DFT results

DFT (r2SCAN) predicts that Ta2NiC2 (space group Immm) has a mean atomic volume of 10.4 A^3/atom.